Relaxed structures from a DFT study of a free-standing (210) film of 8 cation layers cut from antipolar orthorhombic (Pbca) Hf0.5Zr0.5O2; indexed on a 10.0 × 5.2 × 5.1 Å cell, Hf and Zr in alternate planes, with 6 H2O taken up on each face per 73 Å² cell

They can include metastable forms, forms that only their symmetry keeps from distorting, and reference structures, such as a clean host or a free molecule. Many lattices were held, and may come from another functional. Learned potentials proposed many of the starting structures, and made any amorphous part.

A film (24 H, 16 Hf, 76 O and 16 Zr atoms), relaxed in r2SCAN+rVV10:
132
Lattice="5.0634 0 0 0 14.4991 0 0 0 31.6" pbc="T T F"
H 2.288 6.12 7.004
H 0.242 13.37 6.999
H 2.154 1.943 7.139
H 0.373 9.187 7.14
H 0.36 7.019 7.569
H 2.169 14.272 7.565
O 1.648 1.338 7.686
O 0.166 6.036 7.659
H 4.209 5.954 7.715
O 0.879 8.583 7.687
H 3.384 13.207 7.71
O 2.363 13.289 7.653
O 2.725 5.977 7.848
O 4.868 13.227 7.844
H 4.337 3.604 8.481
H 3.256 10.852 8.474
H 4.408 0.333 8.555
H 3.186 7.58 8.557
O 5.06 3.682 9.118
O 2.534 10.932 9.112
O 4.399 0.998 9.272
O 3.196 8.246 9.273
O 2.474 3.549 9.432
Zr 1.385 5.385 9.404
O 0.058 10.797 9.428
Zr 1.146 12.636 9.399
Hf 1.293 1.88 9.636
Hf 1.238 9.128 9.636
O 0.65 7.206 10.128
O 1.882 14.456 10.124
O 3.194 5.737 10.483
O 4.401 12.987 10.48
Zr 3.795 11.025 11.044
Zr 3.799 3.776 11.051
Hf 3.762 0.273 11.192
Hf 3.833 7.521 11.194
O 0.002 2 11.39
O 2.547 2.034 11.408
O 0.649 4.758 11.362
O 2.529 9.249 11.39
O 5.048 9.284 11.408
O 1.883 12.008 11.356
O 2.51 7.123 12.823
O 0.023 14.373 12.82
O 3.147 4.364 12.886
O 5.04 7.018 12.913
O 4.447 11.613 12.879
O 2.555 14.269 12.91
Zr 1.283 1.615 13.092
Zr 1.248 8.862 13.091
Hf 1.271 5.356 13.214
Hf 1.26 12.607 13.206
O 0.616 3.428 13.769
O 1.914 10.677 13.762
O 3.196 1.922 14.119
O 4.397 9.17 14.118
Zr 3.772 7.225 14.667
Zr 3.823 14.477 14.663
Hf 3.814 3.74 14.807
Hf 3.78 10.989 14.795
O 0.669 0.97 15.021
O 2.529 5.449 15.043
O 0.001 5.535 14.971
O 1.86 8.218 15.021
O 0.002 12.699 15.034
O 2.53 12.784 14.962
O 3.166 0.576 16.506
O 2.519 3.332 16.458
O 5.047 3.252 16.535
O 4.427 7.829 16.513
O 2.545 10.496 16.521
O 0.014 10.583 16.45
Zr 1.252 5.073 16.718
Zr 1.282 12.328 16.705
Hf 1.293 1.585 16.855
Hf 1.238 8.828 16.855
O 1.905 6.894 17.391
O 0.628 14.14 17.388
O 3.182 12.641 17.731
O 4.419 5.392 17.758
Zr 3.79 3.455 18.317
Zr 3.803 10.701 18.281
Hf 3.774 7.2 18.429
Hf 3.821 14.451 18.419
O 0.009 1.759 18.583
O 2.522 9.016 18.585
O 0.643 11.678 18.649
O 2.541 1.654 18.673
O 1.888 4.432 18.654
O 5.054 8.908 18.686
O 2.511 6.765 20.084
O 5.054 6.795 20.148
O 3.125 11.288 20.122
O 0.011 13.997 20.089
O 2.535 14.031 20.118
O 4.464 4.015 20.165
Zr 1.235 1.302 20.32
Zr 1.31 8.531 20.319
Hf 1.26 5.035 20.5
Hf 1.282 12.308 20.466
O 1.904 3.066 21.038
O 0.664 10.33 21.066
O 4.383 1.596 21.391
O 3.158 8.855 21.441
Zr 3.77 6.917 21.917
Zr 3.842 14.176 21.904
O 2.627 5.228 22.023
Hf 3.944 10.692 22.011
Hf 3.712 3.446 22.103
O 5.023 12.499 22.089
O 1.831 0.522 22.259
O 0.725 7.79 22.284
O 0.035 5.09 22.368
O 2.516 12.3 22.378
H 1.831 1.174 22.981
H 0.85 8.358 23.055
H 1.841 12.377 23.063
H 0.578 5.27 23.198
O 2.408 2.926 23.707
O 4.953 2.763 23.798
H 0.904 2.857 23.767
O 4.126 10.037 23.846
O 4.168 0.244 23.865
H 4.754 1.787 23.925
O 3.501 7.204 23.94
H 3.813 9.181 24.178
H 2.055 6.205 24.389
H 2.859 2.615 24.498
H 4.542 14.126 24.498
H 1.781 4.708 24.576
O 1.332 5.569 24.601
H 4.167 6.889 24.563

A film (24 H, 16 Hf, 76 O and 16 Zr atoms), relaxed in r2SCAN+rVV10:
132
Lattice="5.0634 0 0 0 14.4991 0 0 0 31.6" pbc="T T F"
H 2.291 6.123 7.024
H 0.244 13.37 7.019
H 2.156 1.944 7.162
H 0.378 9.19 7.163
H 0.363 7.021 7.59
H 2.172 14.273 7.587
O 1.651 1.338 7.709
O 0.169 6.037 7.678
H 4.212 5.956 7.735
O 0.883 8.584 7.711
H 3.387 13.207 7.731
O 2.366 13.288 7.674
O 2.727 5.977 7.869
O 4.871 13.226 7.864
H 4.339 3.604 8.504
H 3.258 10.852 8.499
H 4.411 0.333 8.579
H 3.189 7.581 8.582
O 5.062 3.683 9.141
O 2.537 10.932 9.137
O 4.402 0.997 9.297
O 3.198 8.246 9.299
Zr 1.388 5.386 9.425
Zr 1.148 12.636 9.42
O 2.476 3.549 9.456
O 0.061 10.797 9.453
Hf 1.295 1.88 9.66
Hf 1.241 9.128 9.661
O 1.885 14.455 10.147
O 0.651 7.205 10.151
O 3.195 5.738 10.507
O 4.405 12.987 10.503
Zr 3.801 3.778 11.075
Zr 3.798 11.026 11.068
Hf 3.764 0.273 11.216
Hf 3.835 7.521 11.221
O 0.005 2 11.414
O 2.549 2.034 11.433
O 0.651 4.759 11.386
O 2.531 9.249 11.415
O 5.05 9.284 11.433
O 1.886 12.009 11.381
O 0.025 14.375 12.845
O 3.149 4.364 12.911
O 5.043 7.019 12.94
O 2.512 7.124 12.85
O 4.449 11.614 12.904
O 2.557 14.271 12.935
Zr 1.286 1.616 13.118
Zr 1.251 8.862 13.118
Hf 1.273 5.356 13.238
Hf 1.262 12.608 13.23
O 0.618 3.429 13.794
O 1.916 10.678 13.787
O 3.197 1.924 14.146
O 4.4 9.171 14.145
Zr 3.774 7.227 14.697
Zr 3.825 14.479 14.689
Hf 3.816 3.741 14.834
Hf 3.783 10.991 14.819
O 0.671 0.971 15.047
O 0.003 5.536 14.996
O 1.863 8.218 15.05
O 2.531 12.785 14.987
O 2.53 5.451 15.068
O 0.004 12.7 15.06
O 3.167 0.577 16.532
O 2.521 3.335 16.486
O 4.432 7.83 16.542
O 2.546 10.496 16.546
O 0.015 10.584 16.478
O 5.048 3.253 16.561
Zr 1.252 5.077 16.742
Zr 1.283 12.331 16.731
Hf 1.293 1.589 16.881
Hf 1.243 8.826 16.886
O 1.907 6.893 17.424
O 0.631 14.142 17.418
O 4.414 5.392 17.776
O 3.185 12.64 17.754
Zr 3.792 3.46 18.347
Zr 3.806 10.696 18.298
Hf 3.82 14.452 18.443
Hf 3.783 7.202 18.464
O 0.009 1.763 18.611
O 2.528 9.014 18.611
O 2.541 1.657 18.699
O 1.882 4.431 18.679
O 5.06 8.913 18.717
O 0.643 11.679 18.677
O 2.533 6.75 20.124
O 3.124 11.301 20.145
O 0.007 14 20.12
O 2.532 14.031 20.135
O 4.45 4.039 20.201
O 0.009 6.785 20.155
Zr 1.236 1.298 20.344
Zr 1.311 8.519 20.36
Hf 1.271 5.042 20.517
Hf 1.275 12.316 20.491
O 1.901 3.074 21.051
O 0.669 10.333 21.106
O 4.381 1.602 21.414
O 3.189 8.858 21.422
Zr 3.839 14.182 21.936
Zr 3.782 6.923 21.97
Hf 3.926 10.695 21.998
Hf 3.687 3.431 22.138
O 2.615 5.24 22.106
O 5.016 12.495 22.12
O 1.831 0.521 22.28
O 0.735 7.778 22.295
O 0.047 5.064 22.41
O 2.512 12.315 22.391
H 1.859 1.196 22.99
H 0.703 5.142 23.115
H 0.969 8.266 23.126
H 1.831 12.4 23.07
O 2.355 2.814 23.66
O 4.909 2.783 23.845
H 0.869 2.856 23.786
O 4.175 0.232 23.894
O 3.58 7.4 23.92
O 3.883 10.089 23.908
H 4.707 1.809 23.979
H 3.804 9.104 24.016
H 2.782 7.303 24.448
H 2.766 2.701 24.522
H 2.087 9.747 24.472
H 4.61 14.13 24.503
O 1.316 9.159 24.557
H 0.516 9.717 24.581

A film (24 H, 16 Hf, 76 O and 16 Zr atoms), relaxed in r2SCAN+rVV10:
132
Lattice="5.0634 0 0 0 14.4991 0 0 0 32.5" pbc="T T F"
H 2.292 6.119 7.012
H 0.246 13.366 7.01
H 2.158 1.939 7.148
H 0.382 9.188 7.149
H 0.365 7.018 7.578
H 2.173 14.269 7.577
O 1.653 1.335 7.696
O 0.171 6.034 7.667
H 4.213 5.953 7.724
O 0.886 8.582 7.698
H 3.388 13.204 7.722
O 2.367 13.285 7.666
O 2.729 5.975 7.857
O 4.872 13.223 7.855
H 4.343 3.601 8.49
H 3.26 10.85 8.488
H 4.412 0.33 8.567
H 3.191 7.579 8.569
O 0.001 3.68 9.128
O 2.539 10.929 9.127
O 4.404 0.995 9.284
O 3.2 8.244 9.287
O 2.478 3.547 9.443
Zr 1.389 5.383 9.413
O 0.062 10.795 9.443
Zr 1.149 12.633 9.412
Hf 1.297 1.877 9.647
Hf 1.242 9.125 9.648
O 0.653 7.203 10.139
O 1.886 14.454 10.137
O 3.198 5.736 10.494
O 4.405 12.985 10.492
Zr 3.804 3.775 11.061
Zr 3.799 11.023 11.058
Hf 3.766 0.271 11.204
Hf 3.836 7.519 11.208
O 0.007 1.999 11.401
O 2.552 2.032 11.419
O 0.653 4.757 11.373
O 2.532 9.247 11.402
O 5.051 9.281 11.421
O 1.887 12.006 11.37
O 2.513 7.122 12.837
O 0.027 14.372 12.833
O 3.152 4.363 12.896
O 5.043 7.017 12.927
O 4.452 11.611 12.894
O 2.559 14.268 12.922
Zr 1.288 1.614 13.103
Zr 1.252 8.861 13.105
Hf 1.275 5.355 13.224
Hf 1.265 12.605 13.221
O 0.62 3.428 13.78
O 1.919 10.675 13.777
O 3.198 1.922 14.132
O 4.402 9.168 14.133
Zr 3.776 7.226 14.684
Zr 3.828 14.475 14.675
Hf 3.818 3.739 14.817
Hf 3.786 10.989 14.811
O 0.673 0.972 15.033
O 0.004 5.535 14.983
O 1.864 8.215 15.037
O 0.008 12.699 15.049
O 2.534 12.783 14.975
O 2.532 5.448 15.053
O 3.172 0.58 16.516
O 2.524 3.337 16.475
O 5.051 3.253 16.545
O 4.434 7.823 16.53
O 2.551 10.493 16.538
O 0.02 10.579 16.462
Zr 1.254 5.077 16.727
Zr 1.286 12.325 16.723
Hf 1.297 1.588 16.865
Hf 1.244 8.826 16.871
O 1.911 6.89 17.41
O 0.636 14.145 17.399
O 3.19 12.641 17.738
O 4.421 5.391 17.772
Zr 3.795 3.458 18.328
Zr 3.81 10.699 18.299
Hf 3.827 14.45 18.421
Hf 3.783 7.2 18.451
O 0.015 1.767 18.595
O 2.529 9.007 18.601
O 2.547 1.656 18.685
O 1.883 4.43 18.668
O 5.061 8.907 18.698
O 0.646 11.679 18.661
O 2.525 6.75 20.112
O 3.124 11.281 20.131
O 0.021 14.004 20.092
O 2.542 14.029 20.119
O 4.446 4.038 20.189
O 0.002 6.793 20.163
Zr 1.243 1.293 20.325
Zr 1.315 8.531 20.337
Hf 1.264 5.042 20.5
Hf 1.288 12.299 20.491
O 1.902 3.075 21.038
O 0.661 10.322 21.076
O 4.396 1.602 21.405
O 3.165 8.857 21.444
Zr 3.848 14.161 21.888
Zr 3.76 6.932 21.961
Hf 3.943 10.703 22.033
Hf 3.683 3.423 22.114
O 2.607 5.239 22.096
O 5.024 12.498 22.076
O 1.848 0.534 22.268
O 0.72 7.778 22.299
O 0.038 5.054 22.402
O 2.519 12.305 22.364
H 1.879 1.229 22.958
H 0.711 5.122 23.091
H 0.87 8.306 23.092
H 1.999 12.495 23.175
O 2.341 2.817 23.654
H 0.849 2.823 23.787
O 4.89 2.753 23.848
O 4.134 0.111 23.913
O 3.541 7.332 23.937
O 4.107 10.065 23.874
H 4.677 1.786 23.968
H 3.844 9.182 24.187
H 4.916 14.16 24.276
H 2.757 2.702 24.513
H 2.971 6.838 24.528
H 2.589 13.9 24.631
O 1.738 13.421 24.764
H 1.896 12.81 25.49

A film (24 H, 16 Hf, 76 O and 16 Zr atoms), relaxed in r2SCAN+rVV10:
132
Lattice="5.0634 0 0 0 14.4991 0 0 0 31.7" pbc="T T F"
H 2.291 6.121 7.004
H 0.247 13.356 7.001
H 2.161 1.935 7.136
H 0.383 9.19 7.146
H 0.364 7.021 7.573
H 2.174 14.263 7.567
O 1.654 1.332 7.684
O 0.169 6.037 7.662
H 4.212 5.956 7.717
O 0.885 8.584 7.694
H 3.388 13.198 7.714
O 2.368 13.28 7.658
O 2.728 5.976 7.848
O 4.873 13.216 7.846
H 4.345 3.602 8.477
H 3.26 10.848 8.485
H 4.413 0.327 8.554
H 3.191 7.582 8.565
O 0.001 3.68 9.117
O 2.538 10.928 9.123
O 4.405 0.992 9.271
O 3.199 8.245 9.283
O 2.478 3.546 9.433
Zr 1.389 5.385 9.406
O 0.061 10.793 9.438
Zr 1.149 12.63 9.405
Hf 1.298 1.876 9.635
Hf 1.242 9.125 9.646
O 0.652 7.204 10.134
O 1.886 14.451 10.127
O 3.196 5.736 10.486
O 4.404 12.982 10.484
Zr 3.805 3.774 11.048
Zr 3.799 11.021 11.056
Hf 3.767 0.269 11.193
Hf 3.836 7.519 11.204
O 0.008 1.996 11.387
O 2.552 2.03 11.408
O 0.649 4.76 11.363
O 2.533 9.247 11.4
O 5.052 9.281 11.419
O 1.885 12.003 11.366
O 2.513 7.123 12.833
O 0.027 14.369 12.821
O 3.146 4.363 12.881
O 5.043 7.021 12.922
O 4.451 11.611 12.892
O 2.559 14.262 12.912
Zr 1.288 1.612 13.089
Zr 1.253 8.861 13.106
Hf 1.272 5.359 13.217
Hf 1.265 12.601 13.215
O 0.617 3.424 13.76
O 1.921 10.676 13.779
O 3.203 1.916 14.115
O 4.406 9.171 14.133
Zr 3.776 7.225 14.683
Zr 3.827 14.472 14.661
Hf 3.813 3.744 14.79
Hf 3.789 10.986 14.814
O 0.677 0.958 15.018
O 0.001 5.531 14.966
O 2.528 5.453 15.045
O 1.869 8.22 15.035
O 0.009 12.696 15.046
O 2.537 12.783 14.975
O 2.502 3.325 16.432
O 3.173 0.576 16.509
O 5.041 3.238 16.512
O 4.443 7.829 16.525
O 2.559 10.498 16.547
O 0.022 10.587 16.474
Zr 1.249 5.087 16.735
Zr 1.292 12.319 16.714
Hf 1.288 1.574 16.847
Hf 1.253 8.832 16.876
O 1.914 6.898 17.412
O 0.635 14.136 17.395
O 4.404 5.392 17.722
O 3.19 12.636 17.759
Zr 3.767 3.442 18.235
Zr 3.823 10.699 18.327
Hf 3.797 7.206 18.444
Hf 3.828 14.445 18.415
O 0.007 1.754 18.58
O 1.888 4.431 18.65
O 2.548 9.01 18.603
O 2.54 1.649 18.67
O 0.017 8.919 18.694
O 0.665 11.691 18.667
O 4.498 3.983 20.053
O 2.564 6.726 20.136
O 0.039 6.792 20.099
O 0.021 14.014 20.098
O 2.555 14.058 20.146
O 3.171 11.307 20.185
Zr 1.234 1.3 20.307
Zr 1.338 8.539 20.353
Hf 1.254 5.079 20.536
Hf 1.286 12.289 20.493
O 1.928 3.079 21.04
O 0.674 10.339 21.049
O 3.265 8.843 21.385
O 4.477 1.614 21.495
Hf 3.762 3.531 21.89
Zr 3.827 6.848 21.949
Zr 3.845 14.171 21.901
O 2.579 5.214 22.141
Hf 3.923 10.651 22.109
O 5.004 12.507 22.094
O 1.818 0.512 22.257
O 0 5.056 22.259
O 0.732 7.79 22.275
O 2.525 12.327 22.419
H 0.7 8.465 22.98
H 1.49 0.896 23.076
H 1.795 12.369 23.052
H 1.081 4.48 23.687
O 0.191 10.093 23.658
O 2.706 10.002 23.823
H 1.687 10.09 23.774
O 4.142 0.311 23.888
O 3.414 7.47 23.877
H 2.902 9.016 23.931
O 3.605 2.797 23.954
H 3.757 1.782 24.054
H 2.721 3.096 24.316
H 2.824 6.895 24.374
O 1.289 3.916 24.466
H 4.824 9.924 24.5
H 4.122 14.22 24.644
H 0.435 3.529 24.699

A film (24 H, 16 Hf, 76 O and 16 Zr atoms), relaxed in r2SCAN+rVV10:
132
Lattice="5.0634 0 0 0 14.4991 0 0 0 31.6" pbc="T T F"
H 2.286 6.121 7.002
H 0.24 13.357 6.993
H 2.152 1.935 7.13
H 0.373 9.186 7.143
H 0.358 7.019 7.568
O 2.36 13.28 7.645
H 2.167 14.264 7.558
O 1.647 1.331 7.68
O 0.164 6.035 7.657
H 4.207 5.954 7.713
O 0.878 8.58 7.69
H 3.38 13.198 7.703
O 2.723 5.976 7.846
O 4.866 13.216 7.838
H 4.406 0.327 8.547
H 4.336 3.601 8.474
H 3.255 10.845 8.476
H 3.185 7.579 8.56
O 5.058 3.679 9.112
O 2.532 10.927 9.113
O 4.398 0.991 9.265
O 3.194 8.243 9.278
O 2.471 3.545 9.428
Zr 1.382 5.383 9.401
O 0.055 10.791 9.429
Zr 1.143 12.629 9.394
Hf 1.291 1.875 9.629
Hf 1.237 9.123 9.64
O 0.647 7.202 10.129
O 1.88 14.449 10.118
O 3.19 5.735 10.482
O 4.399 12.981 10.476
Zr 3.798 3.774 11.044
Zr 3.794 11.02 11.046
Hf 3.76 0.267 11.184
Hf 3.831 7.518 11.199
O 0.001 1.994 11.381
O 2.546 2.028 11.401
O 0.643 4.758 11.359
O 2.528 9.245 11.394
O 5.047 9.28 11.412
O 1.879 12.001 11.356
O 2.508 7.12 12.828
O 0.021 14.367 12.813
O 3.14 4.36 12.879
O 5.038 7.018 12.917
O 4.444 11.609 12.882
O 2.553 14.26 12.903
Zr 1.282 1.612 13.083
Zr 1.247 8.857 13.098
Hf 1.267 5.355 13.214
Hf 1.259 12.598 13.205
O 0.61 3.422 13.756
O 1.914 10.674 13.771
O 3.195 1.915 14.11
O 4.4 9.168 14.126
Zr 3.822 14.469 14.648
Zr 3.771 7.222 14.678
Hf 3.807 3.741 14.792
Hf 3.782 10.983 14.804
O 0.667 0.96 15.011
O 2.523 5.45 15.043
O 5.06 5.529 14.965
O 1.862 8.218 15.03
O 0.003 12.692 15.036
O 2.531 12.781 14.966
O 2.498 3.324 16.431
O 3.165 0.572 16.496
O 5.035 3.24 16.515
O 4.435 7.827 16.521
O 2.552 10.495 16.539
O 0.014 10.584 16.466
Zr 1.245 5.081 16.735
Zr 1.285 12.315 16.703
Hf 1.283 1.579 16.839
Hf 1.246 8.827 16.871
O 1.908 6.897 17.408
O 0.626 14.133 17.38
O 4.401 5.392 17.726
O 3.181 12.634 17.752
Zr 3.767 3.449 18.258
Zr 3.815 10.695 18.317
Hf 3.789 7.204 18.444
Hf 3.823 14.447 18.389
O 0.003 1.745 18.57
O 2.54 9.011 18.6
O 2.535 1.647 18.662
O 1.885 4.429 18.653
O 0.009 8.919 18.69
O 0.661 11.683 18.654
O 4.508 3.952 20.069
O 2.553 6.726 20.135
O 0.03 6.791 20.095
O 0.015 14.001 20.08
O 2.538 14.057 20.141
O 3.173 11.32 20.18
Zr 1.226 1.318 20.301
Zr 1.329 8.531 20.35
Hf 1.241 5.068 20.546
Hf 1.277 12.27 20.483
O 0.663 10.343 21.045
O 1.931 3.068 21.052
O 3.254 8.853 21.381
O 4.481 1.591 21.479
Zr 3.835 14.162 21.822
Zr 3.816 6.843 21.948
Hf 3.749 3.527 21.959
O 2.564 5.212 22.146
Hf 3.917 10.652 22.109
O 5.01 12.531 22.104
O 1.861 0.564 22.291
O 5.045 5.077 22.251
O 0.721 7.797 22.266
O 2.521 12.337 22.395
H 1.767 1.224 22.987
H 0.698 8.46 22.981
H 1.816 12.389 23.054
O 0.186 10.109 23.654
H 1.093 4.468 23.751
O 2.699 10.014 23.819
H 1.68 10.103 23.771
O 3.648 2.734 23.895
O 3.406 7.49 23.866
H 2.895 9.027 23.93
O 4.046 0.271 23.971
H 3.898 1.32 24.038
H 4.848 0.037 24.446
H 2.85 3.071 24.359
H 2.872 6.902 24.41
O 1.221 3.841 24.489
H 4.821 9.953 24.5
H 0.334 3.465 24.607

A film (24 H, 16 Hf, 76 O and 16 Zr atoms), relaxed in r2SCAN+rVV10:
132
Lattice="5.0634 0 0 0 14.4991 0 0 0 31.8" pbc="T T F"
H 2.288 6.124 7.002
H 0.242 13.36 6.995
H 2.154 1.937 7.131
H 0.379 9.188 7.141
H 0.36 7.02 7.569
H 2.17 14.266 7.562
O 1.65 1.333 7.681
O 0.165 6.037 7.659
H 4.207 5.956 7.715
O 0.881 8.582 7.689
H 3.384 13.2 7.707
O 2.363 13.282 7.651
O 2.724 5.978 7.847
O 4.868 13.218 7.839
H 4.408 0.328 8.549
H 4.338 3.603 8.476
H 3.255 10.847 8.477
H 3.187 7.58 8.562
O 5.059 3.68 9.115
O 2.534 10.928 9.115
O 4.4 0.992 9.267
O 3.195 8.245 9.279
O 2.473 3.547 9.43
Zr 1.384 5.385 9.403
O 0.057 10.793 9.431
Zr 1.144 12.631 9.397
Hf 1.293 1.877 9.631
Hf 1.237 9.125 9.641
O 0.648 7.204 10.13
O 1.882 14.452 10.12
O 3.191 5.737 10.483
O 4.4 12.983 10.478
Zr 3.799 3.776 11.046
Zr 3.795 11.021 11.047
Hf 3.762 0.269 11.187
Hf 3.831 7.519 11.2
O 0.002 1.996 11.383
O 2.547 2.03 11.404
O 0.644 4.76 11.36
O 2.528 9.247 11.396
O 5.047 9.282 11.413
O 1.88 12.003 11.357
O 2.508 7.122 12.829
O 0.022 14.37 12.816
O 3.14 4.362 12.881
O 5.038 7.019 12.919
O 4.444 11.611 12.883
O 2.554 14.263 12.905
Zr 1.283 1.614 13.087
Zr 1.247 8.859 13.1
Hf 1.266 5.356 13.216
Hf 1.259 12.601 13.206
O 0.609 3.424 13.759
O 1.913 10.676 13.772
O 3.195 1.917 14.112
O 4.4 9.169 14.128
Zr 3.77 7.222 14.679
Zr 3.822 14.472 14.652
Hf 3.806 3.743 14.795
Hf 3.781 10.984 14.804
O 0.668 0.962 15.014
O 2.521 5.451 15.045
O 5.059 5.53 14.968
O 1.862 8.219 15.03
O 0.003 12.694 15.036
O 2.531 12.783 14.967
O 2.497 3.324 16.435
O 3.164 0.574 16.5
O 5.033 3.24 16.519
O 4.433 7.828 16.521
O 2.55 10.497 16.538
O 0.012 10.586 16.468
Zr 1.244 5.081 16.738
Zr 1.285 12.317 16.702
Hf 1.281 1.581 16.844
Hf 1.244 8.829 16.868
O 1.904 6.898 17.408
O 0.624 14.134 17.38
O 4.397 5.391 17.729
O 3.18 12.635 17.753
Zr 3.765 3.449 18.263
Zr 3.813 10.697 18.318
Hf 3.786 7.204 18.443
Hf 3.823 14.448 18.391
O 0.001 1.746 18.577
O 2.537 9.014 18.596
O 2.533 1.646 18.666
O 1.879 4.427 18.654
O 0.005 8.921 18.687
O 0.659 11.687 18.657
O 4.5 3.948 20.079
O 2.545 6.728 20.129
O 0.025 6.791 20.092
O 0.017 14.006 20.081
O 2.544 14.055 20.138
O 3.171 11.319 20.183
Zr 1.227 1.323 20.311
Zr 1.324 8.529 20.34
Hf 1.234 5.065 20.546
Hf 1.281 12.272 20.481
O 0.665 10.341 21.042
O 1.929 3.07 21.052
O 3.249 8.856 21.374
O 4.477 1.59 21.513
Zr 3.838 14.16 21.82
Zr 3.804 6.851 21.945
Hf 3.745 3.54 21.977
O 2.557 5.219 22.139
Hf 3.922 10.646 22.107
O 5.008 12.519 22.093
O 1.859 0.539 22.27
O 5.041 5.085 22.257
O 0.718 7.802 22.262
O 2.528 12.334 22.423
H 1.685 1.106 23.028
H 0.698 8.478 22.967
H 1.775 12.377 23.03
O 0.205 10.107 23.653
H 1.006 5.585 23.833
O 2.726 9.982 23.831
H 1.709 10.071 23.782
O 3.615 2.729 23.889
O 3.43 7.429 23.886
H 2.934 8.995 23.932
O 4.19 0.304 23.953
H 3.957 1.325 24.053
H 2.671 6.944 24.282
H 4.836 9.946 24.497
H 3.484 3.272 24.67
O 1.139 5.989 24.712
H 3.842 14.321 24.707
H 0.341 6.528 24.805

A film (24 H, 16 Hf, 76 O and 16 Zr atoms), relaxed in r2SCAN+rVV10:
132
Lattice="5.0634 0 0 0 14.4991 0 0 0 31.7" pbc="T T F"
H 2.287 6.123 6.981
H 0.243 13.37 6.983
H 2.156 1.938 7.118
H 0.371 9.191 7.121
H 0.359 7.022 7.548
H 2.17 14.268 7.548
O 0.166 6.038 7.638
O 2.365 13.285 7.639
O 1.649 1.335 7.665
H 4.208 5.957 7.693
O 0.879 8.587 7.668
H 3.386 13.204 7.695
O 2.724 5.978 7.825
O 4.87 13.226 7.827
H 4.41 0.33 8.537
H 4.339 3.603 8.456
H 3.184 7.581 8.538
H 3.257 10.852 8.462
O 5.06 3.682 9.095
O 2.534 10.931 9.099
O 4.399 0.996 9.253
O 3.194 8.246 9.254
O 2.473 3.548 9.41
Zr 1.385 5.387 9.382
O 0.057 10.798 9.414
Zr 1.146 12.635 9.384
Hf 1.293 1.879 9.615
Hf 1.238 9.129 9.618
O 0.649 7.206 10.108
O 1.882 14.455 10.108
O 3.193 5.738 10.462
O 4.401 12.987 10.464
Zr 3.8 3.776 11.026
Zr 3.795 11.026 11.033
Hf 3.763 0.272 11.174
Hf 3.832 7.523 11.175
O 0.648 4.759 11.339
O 1.882 12.008 11.343
O 0.003 1.999 11.369
O 2.548 2.034 11.388
O 2.529 9.25 11.372
O 5.047 9.284 11.39
O 2.509 7.125 12.803
O 0.023 14.373 12.803
O 3.147 4.364 12.861
O 5.04 7.021 12.893
O 4.448 11.615 12.867
O 2.555 14.268 12.893
Zr 1.284 1.613 13.071
Zr 1.248 8.865 13.075
Hf 1.271 5.359 13.189
Hf 1.261 12.606 13.193
O 0.617 3.427 13.743
O 1.916 10.679 13.75
O 3.199 1.92 14.098
O 4.401 9.174 14.103
Zr 3.773 7.228 14.648
Zr 3.823 14.476 14.646
Hf 3.814 3.742 14.775
Hf 3.782 10.99 14.788
O 0.002 5.534 14.943
O 0.673 0.966 15.002
O 2.529 5.452 15.017
O 1.864 8.222 15.004
O 0.004 12.699 15.023
O 2.532 12.786 14.951
O 2.514 3.331 16.426
O 0.013 10.587 16.445
O 3.168 0.577 16.494
O 5.049 3.244 16.501
O 4.432 7.83 16.488
O 2.55 10.504 16.515
Zr 1.25 5.082 16.691
Zr 1.284 12.325 16.693
Hf 1.292 1.576 16.835
Hf 1.241 8.837 16.838
O 1.904 6.896 17.371
O 0.63 14.14 17.377
O 4.41 5.393 17.704
O 3.182 12.64 17.736
Zr 3.787 3.45 18.25
Zr 3.807 10.707 18.302
Hf 3.778 7.203 18.402
Hf 3.819 14.449 18.411
O 0.008 1.758 18.566
O 1.893 4.431 18.629
O 2.527 9.017 18.565
O 0.656 11.683 18.637
O 2.54 1.658 18.663
O 5.058 8.908 18.658
O 4.482 4.025 20.083
O 0.004 6.777 20.086
O 2.527 6.757 20.07
O 0.011 14.001 20.077
O 2.538 14.046 20.123
O 3.155 11.297 20.158
Zr 1.223 1.28 20.296
Zr 1.302 8.543 20.303
Hf 1.255 5.068 20.46
Hf 1.273 12.29 20.469
O 1.875 3.072 21.046
O 0.645 10.331 21.013
O 4.431 1.602 21.419
O 3.225 8.852 21.361
Zr 3.768 6.916 21.896
Zr 3.836 14.172 21.917
Hf 3.676 3.458 21.951
O 2.598 5.24 22.037
Hf 3.912 10.667 22.09
O 4.991 12.491 22.066
O 1.806 0.513 22.247
O 0.703 7.779 22.231
O 0.027 5.046 22.323
O 2.504 12.318 22.384
H 0.687 8.444 22.947
H 1.8 12.372 23.045
H 1.536 0.922 23.076
H 0.59 4.951 23.142
O 0.177 10.075 23.625
H 1.669 10.093 23.745
O 3.387 7.464 23.84
O 2.69 10.011 23.798
O 4.134 0.187 23.872
O 3.591 2.914 23.884
H 2.884 9.029 23.921
H 3.773 1.977 24.11
H 2.862 6.864 24.381
H 1.967 3.72 24.473
H 4.82 9.911 24.474
O 1.167 4.273 24.579
H 4.356 14.081 24.582
H 0.42 3.673 24.719
